PBE0-D3(BJ)//ωB97X-D3(BJ) gives the gas-phase dissociation SeCl → Se + Cl (remark: not checked against measurements) a bond dissociation energy at 0 K of 2.82 eV.
DFT-r2SCAN gives an In atom (bonded to 6 O at 2.12 to 2.44 Å) in In-Ga-Zn oxide (amorphous, 5:1:3 metal atomic ratio) (pristine structure from quench run 2) (remark: such values missed their lab check, which had only other elements; a learned potential made the glass) a quadrupole coupling C_Q of ¹¹⁵In of -179 MHz and a field-gradient asymmetry η of 0.60.
LAK predicts that Al2NiSc (space group Cmcm) (r2SCAN structure, axes a < c < b) has a mean Fermi velocity of 5.57 ×10⁵ m/s.
DFT-r2SCAN gives β-Ga2O3 (C2/m) with Lu on 8.33% of the Ga sites (3.2×10²¹ cm⁻³) (periodic array of neutral dopants, site beside 6 O, at the undoped r2SCAN lattice, no spin-orbit coupling) (remark: the same calculation in HSE06 missed its lab check) a computed change in the band gap on doping (between the host-like band edges) of 0.304 eV.
LAK + defect scattering theory gives interstitial F in NiSi2 (space group Fm-3m) (remark: not checked against measurements; the real crystal may never be dilute in its defects; may not be converged with the cell's size) a residual resistivity in the dilute limit of 0.929 μΩ cm per at.%.
transition-state theory on rev-vdW-DF2//r2SCAN+rVV10 predicts that trimethylaluminium adsorbed on a full inhibitor layer of bis(dimethylamino)dimethylsilane (bound by SiMe2(NMe2)2 → SiC4H12N* + C2H6N*; 1.3 per nm²) on bare W(110) (1.48 nm² cell, gas at 10 Pa) (remark: not checked against measurements; with estimated vibrations) has a log10 of the equilibrium fractional coverage by the intact molecule, ignoring reactions (250 °C) of -8.2.
optB88-vdW//r2SCAN+rVV10 gives the reaction O-H* + Ru(EtCp)2 → O-Ru(EtCp)* + EtCpH (Ru(EtCp)2 = bis(ethylcyclopentadienyl)ruthenium) at a full inhibitor layer of bis(dimethylamino)dimethylsilane (bound by SiMe2(NMe2)2 + H* → SiC4H12N* + C2H7N; 1.7 per nm²) on a-HfO2 with an OH site density of 6.7 sites/nm² (surface cell area 1.19 nm²) (remark: not checked against measurements; a surface atom is drawn up, over an unknown barrier; one patch of a glass that a learned potential made; the separated products may be too high) a reaction energy (from the separated reactants to the separated products) of 2.79 eV.
optB88-vdW//rev-vdW-DF2 predicts that the reaction Ti(NH)Cl2* → Ti(NH)Cl* + Cl* on N/Ti-terminated TiN(100) (remark: the same calculation in rev-vdW-DF2 missed its lab check) has an activation barrier from the adsorbed reactant of 1.17 eV.
HSE06-D3(BJ)//r2SCAN+rVV10 gives the reaction CuI* + Cl* + HI(g) → CuI2* + HCl(g) at a top Cu atom (originally bonded to 4 Cl) on CuCl2(001) (1.67 nm² cell) (remark: not checked against measurements; a lower magnetic state may exist; its electronic state is in doubt) a reaction energy of the ligand's uptake of -0.29 eV.
r2SCAN+rVV10 predicts that HF adsorbed on AlN(10-10), with one F on each top Al and one H on each top N (non-dissociative adsorption, θ = 1.08 nm⁻²) has a net Bader charge on the adsorbate of -0.01 e and a vacuum level shift on adsorption of 0.01 eV.
DFT-HSE06 gives Al on C's site next to O on C's site in C (space group Fd-3m) (in its lowest form at each charge) a relaxation volume (charge -1, Fermi level at the valence band top) of 11.2 Å³, a relaxation volume (charge -1, Fermi level at the conduction band bottom) of 10.4 Å³, a slope of the formation energy with tensile biaxial strain in the (001) plane (charge -1, Fermi level at the valence band top, minimum over orientations) of -715 meV/%, a slope of the formation energy with tensile biaxial strain in the (001) plane (charge -1, Fermi level at the valence band top, maximum over orientations) of -307 meV/%, a slope of the formation energy with tensile strain under uniaxial stress along [110] (charge -1, Fermi level at the valence band top, minimum over orientations) of -461 meV/% and a slope of the formation energy with tensile strain under uniaxial stress along [110] (charge -1, Fermi level at the valence band top, maximum over orientations) of -87 meV/%.
DFT-r2SCAN gives an O atom (bonded to 1 In, 1 Ga and 2 Zn; 2.82 Å from the defect) (the higher in coupling of 2 such) at an O vacancy holding one H (charge -1; as H on metal; the missing O was bonded to 1 In, 1 Ga and 2 Zn; nearest metals Ga at 1.2 Å, Ga at 1.7 Å, Ga at 2.8 Å, Zn at 3.0 Å and In at 3.3 Å) in amorphous InGaZnO4 (cooled at 3 K/ps) (remark: such values missed their lab check; a learned potential made the glass; it may ionize in a larger cell; metals trap two of the electrons, and in HSE06 such forms are almost never as stable as charge +1) a quadrupole coupling C_Q of ¹⁷O of 3.62 MHz and a field-gradient asymmetry η of 0.11.
optB88-vdW//rev-vdW-DF2 predicts that an adsorbed H atom on Ru(10-15) in the presence of preadsorbed ethylcyclopentadienyl (2.4 nm⁻²) (supercell area of 1.69 nm²) (remark: the same calculation in rev-vdW-DF2 missed its lab check on clean surfaces) has a formation energy (against H2(g)) of -0.46 eV.
DFT-HSE06 predicts that the Hf_{Si} defect in α-silicon nitride (Wyckoff 6c, CN = 4 (N), d_avg = 1.74 Å) has an emission width at 300 K (hole capture at charge -1) of 0.72 eV.
B3LYP-D4/C-PCM with no outer waters gives aqueous [Bi(C6H5N3)(OH)(H2O)6]²⁺ (distorted dodecahedral, singlet, ligand bound by 1 ring N, protonated at ring N; ligand, in any protonation state: benzotriazole) a bond length from Bi to the ligand's ring N of 2.822 Å, a bond length from Bi to hydroxide of 2.158 Å, a shortest bond length from Bi to water of 2.508 Å and a longest bond length from Bi to water of 2.941 Å.
PBE0-D3(BJ)/SMD//B3LYP-D4 predicts that the reaction of water with SiH(SiH3)2-Br (a cluster model for silicon previously etched with a halogen) that breaks the Si-Br bond in aqueous solution (model with 3 extra explicit waters, reacting associatively in pure water) (remark: this method missed its lab check) has a Gibbs energy of the reactant complex relative to the separated reactants (25 °C) of 20.6 kJ/mol, a Gibbs energy of the intermediate relative to the separated reactants (adduct, 25 °C) of 11.7 kJ/mol, a Gibbs energy of the second transition state relative to the separated reactants (Si-Br breaks and H transfer, 25 °C) of 9.4 kJ/mol and a Gibbs energy of the product complex relative to the separated reactants (25 °C) of -9.9 kJ/mol.
DFT-r2SCAN gives the V_{O} defect in disilicon dinitride oxide (space group Cmc2_1) (in the q = 0 charge state) (remark: such values missed their lab check) an initial-state N 1s binding-energy shift from the perfect crystal (mean over 2 atoms 2.5 Å from the defect's centre) of 0.17 eV, an initial-state N 1s binding-energy shift from the perfect crystal (mean over 4 atoms 2.7 Å from the defect's centre) of 0.11 eV, an initial-state O 1s binding-energy shift from the perfect crystal (mean over 2 atoms 3.4 Å from the defect's centre) of 0.00 eV, an initial-state N 1s binding-energy shift from the perfect crystal (one atom 3.5 Å from the defect's centre) of 0.00 eV and an initial-state N 1s binding-energy shift from the perfect crystal (one atom 3.6 Å from the defect's centre) of 0.00 eV.
DFT-HSE06 gives interstitial H atom in the vicinity of the a-HfO2/a-SiO2 interface (site in a-HfO2 at 5.5 Å from interface no. 2, bound to 1 O in the +2 state and to 3 Hf in the -1 state, Fermi energy at the a-HfO2 valence band edge, vs. H2 molecules) (remark: one site in one model; the H stays a proton, with its electrons on the stack's own atoms; not checked against measurements) a formation energy (charge 0) of 1.67 eV.
transition-state theory on rev-vdW-DF2//r2SCAN+rVV10 predicts that (diisopropylamino)silane adsorbed on a full inhibitor layer of aniline (bound by aniline → C6H6N* + ½ H2; 5.4 per nm²), less one molecule per cell, on clean (111) surface of copper (supercell area 1.48 nm², p_gas = 10 Pa) (remark: not checked against measurements; with estimated vibrations) has a log10 of the equilibrium fractional coverage by the intact molecule, ignoring reactions (250 °C) of -10.9.
transition-state theory on r2SCAN+rVV10 (no better than guessing on published processes) predicts that the initial uptake of tetraisopropoxohafnium with no inhibitor on clean (111) surface of copper in comparison with amorphous TiO2 bearing 4.1 OH per square nanometer (precursor supplied at 10 Pa) (remark: this method missed its lab check on sticking probabilities; first steps on ideal surfaces, not a film's selectivity; one patch of a glass that a learned potential made; this approach missed its lab check on selectivity; uptake on Cu(111) may be too high; uptake on TiO2 may be too high) has a log10 of the uptake rate on Cu(111) over that on TiO2 (150 °C) of 0.0, a log10 of the uptake rate on Cu(111) over that on TiO2 (250 °C) of 0.0 and a log10 of the uptake rate on Cu(111) over that on TiO2 (350 °C) of -0.1.
RPBE//r2SCAN+rVV10 predicts that the reaction GaCH3(g) → GaCH3* (adsorption of a growth species) on clean GaP(001)-(2×4) in the mixed-dimer model (2.36 nm² supercell) (remark: not checked against measurements; a bond of the slab itself opens) has an adsorption energy (negative if bound) of -1.24 eV.
B2GP-PLYP-D3(BJ)//ωB97X-D3(BJ) predicts that the gas-phase dissociative ionization e⁻ + AlMe2(SiCl3) → AlMe2⁺ + SiCl3 + 2 e⁻ (remark: not checked against measurements) has a thermochemical threshold energy at 0 K of 9.28 eV.
r2SCAN+rVV10 gives Pt adatom on freestanding N-doped divacancy graphene with 4 N atoms substituted at the vacancy edge (adsorption site, 70-atom periodic sheet) a work function (on the atom's side) of 4.21 eV.
r2SCAN+rVV10 gives Co_5 cluster adsorbed on Ti(0001) (lowest-energy structure found, unreacted with the surface) (remark: this method missed its lab check; a larger cell may hold a lower, longer shape; the slab's magnetism may be an artefact; its magnetic state differs between methods; the reference is hcp Co, though this method puts fcc lower) an energy per atom relative to the bulk metal of 0.42 eV.